Calculated properties

According to DFT (r2SCAN), ZrTi₃Co₄Ni₄Zn₄ (I222) (remark: doubtful: the cell and its end members may not have kept one structure) has an energy of mixing from TiCoNiZn and ZrCoNiZn in the I-4m2 structure of 6.999 meV/atom.